Calculated properties

With r²SCAN, we obtain for orthorhombic BaAg2SiS4 (#23) a D_calc of 4.56 g/cm^3, an energy above the convex hull of competing phases of -27 meV per atom and an E_coh of 4.09 eV/atom.
With r2SCAN+rVV10, we obtain for trigonal Sc3Cd2In (#164) a D_calc of 6.04 g/cm^3, an energy above the convex hull of competing phases of -1 meV per atom, an E_coh of 3.41 eV/atom and an electronic density of states at the Fermi level N(E_F) of 0.71 per eV per atom.
Calculations on SbSiTe3 (R-3) with r2SCAN+rVV10 yield a D_calc of 5.46 g/cm^3, an energy above the convex hull of competing phases of -25 meV per atom and an E_coh of 3.16 eV/atom.
In experiments on Sb (R-3m), the density is 6.68 g/cm³ (grey, 293 K) and the cohesive energy is 2.75 eV per atom (experimental). With r2SCAN+rVV10, we obtain for A7 Sb a D_calc of 6.60 g/cm^3, an E_coh of 2.80 eV/atom and an electronic density of states at the Fermi level N(E_F) of 0.074 per eV per atom.
With r²SCAN, we obtain for Nb5GaSn2 (I4/mcm) a D_calc of 8.72 g/cm^3, an energy above the convex hull of competing phases of -20 meV per atom, an E_coh of 5.47 eV/atom and an electronic density of states at the Fermi level N(E_F) of 0.56 per eV per atom.
Calculations on Dy2Nb3Si4 (Pnma) with r²SCAN yield a D_calc of 7.34 g/cm^3, an energy above the convex hull of competing phases of -76 meV per atom and an electronic density of states at the Fermi level N(E_F) of 0.33 per eV per atom.
With r²SCAN, we obtain for rhombohedral NiIr3B3 (#148) a D_calc of 14.46 g/cm^3, an energy above the convex hull of competing phases of 50 meV per atom, an E_coh of 6.59 eV/atom and an electronic density of states at the Fermi level N(E_F) of 0.38 per eV per atom.
With r²SCAN, we obtain for cubic Y2PdIn (#225) a D_calc of 6.85 g/cm^3, an energy above the convex hull of competing phases of 106 meV per atom, an E_coh of 4.38 eV/atom and an electronic density of states at the Fermi level N(E_F) of 0.73 per eV per atom.
With r²SCAN, we obtain for orthorhombic Pd8Ga2Te (#74) a D_calc of 10.59 g/cm^3, an energy above the convex hull of competing phases of 8 meV per atom, an E_coh of 4.16 eV/atom and an electronic density of states at the Fermi level N(E_F) of 0.30 per eV per atom.
Calculations on Ba3YRu2O9 (P63/mmc) with r²SCAN yield a D_calc of 6.43 g/cm^3, an energy above the convex hull of competing phases of -2 meV per atom and an E_coh of 5.75 eV/atom.
Calculations on tetragonal Sr4Hf3O10 (#139) with r²SCAN yield a D_calc of 7.05 g/cm^3, an energy above the convex hull of competing phases of 30 meV per atom and an E_coh of 6.76 eV/atom.
Experiment gives MnAs (P63/mmc) a density of 6.3 g/cm³. With OFR2, we obtain for alpha-MnAs (P63/mmc) a D_calc of 6.81 g/cm^3 and an electronic density of states at the Fermi level N(E_F) of 0.57 per eV per atom.
Calculations on Sc5Ti3N8 (R-3m) with r2SCAN+rVV10 yield a D_calc of 4.76 g/cm^3, an energy above the convex hull of competing phases of 4 meV per atom, an E_coh of 6.81 eV/atom and an electronic density of states at the Fermi level N(E_F) of 0.27 per eV per atom.
With r2SCAN+U, we obtain for triclinic Li4Mn3Ti2O10 (#2) a D_calc of 3.90 g/cm^3 and an energy above the convex hull of competing phases of 49 meV per atom.
With r²SCAN, we obtain for orthorhombic HoCo2Ga3 (#63) a D_calc of 8.83 g/cm^3, an energy above the convex hull of competing phases of 47 meV per atom and an electronic density of states at the Fermi level N(E_F) of 0.49 per eV per atom.
With r2SCAN+rVV10, we obtain for orthorhombic Ag2HgGeSeS3 (#31) a D_calc of 5.90 g/cm^3, an energy above the convex hull of competing phases of 19 meV per atom and an E_coh of 3.15 eV/atom.
With r2SCAN+rVV10, we obtain for monoclinic La3Nd2Sn4 (#14) a D_calc of 6.78 g/cm^3, an energy above the convex hull of competing phases of 8 meV per atom and an electronic density of states at the Fermi level N(E_F) of 0.53 per eV per atom.
Calculations on rhombohedral CdAl4P4Se (#160) with r²SCAN yield a D_calc of 3.22 g/cm^3, an energy above the convex hull of competing phases of 32 meV per atom and an E_coh of 3.87 eV/atom.
Calculations on rhombohedral Sc4HfCN4 (#166) with r²SCAN yield a D_calc of 5.99 g/cm^3, an E_coh of 6.74 eV/atom and an electronic density of states at the Fermi level N(E_F) of 0.218 per eV per atom.
With r²SCAN, we obtain for TiPo (P63/mmc) a D_calc of 8.14 g/cm^3, an energy above the convex hull of competing phases of 141 meV per atom, an E_coh of 3.81 eV/atom and an electronic density of states at the Fermi level N(E_F) of 0.69 per eV per atom.
Measurements on LiGeTe2 (triclinic) find a density of 4.9 g/cm³ (X-ray density). With r2SCAN+rVV10, we obtain for LiGeTe2 (P-1) a D_calc of 4.88 g/cm^3, an energy above the convex hull of competing phases of -9 meV per atom and an E_coh of 3.14 eV/atom.
With r²SCAN, we obtain for orthorhombic BaBi4O9 (#36) a D_calc of 8.37 g/cm^3, an energy above the convex hull of competing phases of 49 meV per atom, an E_coh of 4.00 eV/atom and an electronic density of states at the Fermi level N(E_F) of 0.18 per eV per atom.
With r²SCAN, we obtain for orthorhombic Ni13Ir3 (#38) a D_calc of 12.21 g/cm^3, an energy above the convex hull of competing phases of 27 meV per atom, an E_coh of 5.10 eV/atom and an electronic density of states at the Fermi level N(E_F) of 1.18 per eV per atom.
With r2SCAN+rVV10, we obtain for La2InO2 (I4/mmm) a D_calc of 6.03 g/cm^3, an energy above the convex hull of competing phases of 36 meV per atom and an E_coh of 6.04 eV/atom.
Calculations on rhombohedral Al2CS (#166) with r²SCAN yield a D_calc of 2.57 g/cm^3, an energy above the convex hull of competing phases of -31 meV per atom and an E_coh of 5.17 eV/atom.
Calculations on NaH8BC4O4 (C2/c) with r2SCAN+rVV10 yield a D_calc of 1.65 g/cm^3, an energy above the convex hull of competing phases of 188 meV per atom and an E_coh of 4.60 eV/atom.
In the lab, CoB (Pnma) shows a density of 7.32 g/cm³ (theoretical density). Calculations on orthorhombic CoB (#62) with r²SCAN yield a D_calc of 7.67 g/cm^3, an energy above the convex hull of competing phases of -126 meV per atom, an E_coh of 5.72 eV/atom and an electronic density of states at the Fermi level N(E_F) of 0.11 per eV per atom.
With r2SCAN+rVV10, we obtain for KNa5P2 (Immm) a D_calc of 1.57 g/cm^3, an energy above the convex hull of competing phases of 65 meV per atom and an E_coh of 2.11 eV/atom.
With r²SCAN, we obtain for monoclinic Sr3(BO3)2 (#12) a D_calc of 4.31 g/cm^3, an energy above the convex hull of competing phases of 49 meV per atom and an E_coh of 6.21 eV/atom.
Calculations on hexagonal PtTi3N2 (#194) with r²SCAN yield a D_calc of 8.72 g/cm^3, an energy above the convex hull of competing phases of 52 meV per atom, an E_coh of 6.47 eV/atom and an electronic density of states at the Fermi level N(E_F) of 0.43 per eV per atom.
With r²SCAN, we obtain for orthorhombic Ti3MnB4 (#47) a D_calc of 5.16 g/cm^3, an energy above the convex hull of competing phases of 17 meV per atom, an E_coh of 6.12 eV/atom and an electronic density of states at the Fermi level N(E_F) of 0.25 per eV per atom.
Calculations on rhombohedral Li2HfWO6 (#146) with r²SCAN yield a D_calc of 7.39 g/cm^3, an energy above the convex hull of competing phases of 41 meV per atom and an E_coh of 6.25 eV/atom.